Calculated properties

PBEsol energies in the five-frequency model run on dilute Hf in Rh (770 °C, −1.4 GPa) (remark: positive pressure is hydrostatic tension) finished: diffusion activation energy Q_solute = 3.96 eV